{"compound": "Ru at the coincidence interface of Cu(111) with β-Si3N4(0001)", "system": "one solute atom per 0.50 nm², matched at 9:1 surface cells, rotated by 0°, Si3N4 strained by -0.3% and -0.3%", "method": "r²SCAN", "remark": "not checked against measurements; an idealized interface, with no sites tried inside the Si3N4; the conductor would break within itself first; the fracture surfaces are metastable", "free-surface segregation energy of a solute from a substitutional site in bulk Cu to the Cu fracture surface (negative if bound) [eV]": 0.10}
{"compound": "Mn at the Σ9 (111)/(-1-15)[1-10] asymmetric tilt grain boundary in fcc Cu", "system": "one solute atom per 1.00 nm²", "method": "r²SCAN", "remark": "not checked against measurements", "solute energy at the most stable free-surface site on either side of the fracture, relative to substitutional solution in bulk Cu (negative = segregates) [eV]": -0.22}